Simulation summary

monoclinic hafnia, defect pair of C incorporated on the O sublattice and Ti incorporated on the Hf sublattice (C_O–Ti_Hf), charge -1, spin 1/2, on the O site with 4 Hf at a mean 2.20 Å, about C1 symmetry, nucleus: Hf with 6 O at 2.03 to 2.28 Å and 1 C at 2.25 Å, 2.25 Å from the atom with the most spin by DD-PBE0 on HSE06 geometries (remark: hardly checked against measurements for such a metal; this charge is never the stable one; the isotropic part lacks core polarization) -> isotropic ¹⁷⁷Hf hyperfine coupling a 30.1 MHz, axial ¹⁷⁷Hf hyperfine coupling b (A∥ = a + 2b) 4.44 MHz